Calculated properties

Compound; Space group; System; Method; Result
AlScTlF7; P-1, no. 2; no spin; r2SCAN+rVV10; energy of formation -3.69 eV per atom
MoLaN3; R3c, no. 161; -; DFT (r2SCAN); net moment 0.00 μB per atom
Sc3Pt2Rb3S10; Cm, no. 8; -; hybrid DFT (HSE06); calculated band gap 2.28 eV
FeSr3O5; Immm, no. 71; -; r2SCAN+U; "largest atomic moment 3.47 μB; magnetisation 0.36 T; size of the spin polarisation at Fermi level 100 %; lead of parallel spins over the best other order 5 meV per magnetic atom"